crystal & space group & case & experiment & functional & result \\
\hline
IrPd2Zn5 & I4/mmm & - & - & r2SCAN meta-GGA & unit-cell edge length a 3.903 Å; lattice parameter c 14.51 Å; D_calc 11.00 g/cm3; mean nearest-neighbour (NN) spacing 2.629 Å; smallest interatomic separation 2.612 Å \\
tetragonal Mg2HgZnS4 & I-42m & - & - & r2SCAN meta-GGA & unit-cell edge length a 5.691 Å; lattice parameter c 11.15 Å \\
Bi6TeO12 & R-3 & Sb substituting for Bi, 1 in 12 & - & HSE06 hybrid DFT & unit-cell edge length a 10.57 Å; lattice parameter c 9.294 Å; average distance from the dopant site to its 7 nearest neighbors 2.602 Å; change in cell volume per atom 0.612 % \\
tetragonal Al2CS & I-42d & As atom occupying a S lattice site (AsS), 1 out of 10 & - & r2SCAN meta-GGA & unit-cell edge length a 5.047 Å; lattice parameter c 9.653 Å; average distance from the dopant site to its 4 nearest neighbors 2.443 Å; change in cell volume per atom 1.003 % \\
rhombohedral Sc4PtCu2Ga & R-3m & Y atom occupying a Sc lattice site (YSc) (14-fold site), 1 out of 16 & - & r2SCAN meta-GGA & unit-cell edge length a 4.643 Å; lattice parameter c 22.91 Å; average distance from the dopant site to its 14 nearest neighbors 3.108 Å; change in cell volume per atom 1.379 % \\
YAgSnTe3 & P21/m & - & - & r2SCAN meta-GGA & unit-cell edge length a 8.742 Å; length of lattice vector b 4.320 Å; lattice parameter c 10.05 Å \\
cubic SrTiO3 & - & - & a = 3.905 Å (cubic perovskite, bulk), density = 5.116 g/cm³ (cubic perovskite, X-ray density) & GGA-PBEsol & unit-cell edge length a 3.896 Å; D_calc 5.153 g/cm3; mean nearest-neighbour (NN) spacing 2.109 Å; average distance between Sr and its 12 nearest neighbours 2.755 Å \\
tetragonal SrMg2PtSi & I4mm & Au atom occupying a Pt lattice site (AuPt), 1 out of 5 & - & r2SCAN meta-GGA & unit-cell edge length a 4.458 Å; lattice parameter c 11.23 Å; average distance from the dopant atom to the nearest neighboring atom 2.472 Å; change in cell volume per atom 0.753 % \\